* Lu$_{4}$PbRbTe$_{4}$ (R$\bar{3}$m): DFT-r2SCAN formation energy -1.3 eV/atom
* MnO$_{5}$Sr$_{4}$ (P2$_{1}$/m): r²SCAN+U formation energy -2.8 eV/atom
* rubidium hexachlorostannate(IV) (Fm$\bar{3}$m): r²SCAN+rVV10 formation energy -1.8 eV/atom [experimental value: formation enthalpy = -1529 kJ/mol (single crystal, 298 K)]
* Ca$_{2}$O$_{6}$VW (P2$_{1}$/c): r²SCAN+rVV10 formation energy -3.0 eV/atom
* Ca$_{2}$IN (P6$_{3}$/mmc): DFT-r2SCAN formation energy -1.4 eV/atom
* CrF$_{9}$Ti$_{2}$ (C2): r²SCAN+U+rVV10 formation energy -3.4 eV/atom
* Cu$_{4}$Hf$_{3}$O$_{8}$ (R$\bar{3}$m): DFT-r2SCAN formation energy -2.3 eV/atom
* NaO$_{6}$SbTe (P312): DFT-r2SCAN formation energy -1.5 eV/atom